1. clean TiN(100), B atom (in BH2; bonded to 2 H, and to N and Ti of the surface) of the adsorbed product of the step BH3 → BH2* + H*, adsorbed at a surface density of 0.86 × 10¹⁴ per cm²: r2SCAN+rVV10 (remark: the product may have lower forms) smallest bonded B–H distance 1.21 Å, longest B–H bond length 1.24 Å, d(B–N_surf) 1.45 Å, d(B–Ti_surf) 2.50 Å, z coordinate relative to the highest non-hydrogen atom of the slab without adsorbate 1.4 Å